{"formula": "hexagonal Sn2PbSi", "sg": "P-6m2", "case": "-3% uniaxial strain along [0001]", "xc": "r2SCAN+SOC", "remark": "doubtful", "density of states within about 0.2 eV of the Fermi level [states/eV per atom]": 0.129}
{"formula": "trigonal Ti3C2N", "sg": "P-3m1", "xc": "HSE06 hybrid DFT", "density of states within about 0.2 eV of the Fermi level [states/eV per atom]": 0.165}
{"formula": "hexagonal Hf2PdN", "sg": "P6_3/mmc", "xc": "r2SCAN meta-GGA", "density of states within about 0.2 eV of the Fermi level [states/eV per atom]": 0.650}
{"formula": "tetragonal HfTiMnRh", "sg": "P4mm", "xc": "r2SCAN meta-GGA", "density of states within about 0.2 eV of the Fermi level [states/eV per atom]": 0.226, "mean Fermi velocity [10⁵ m/s]": 3.951}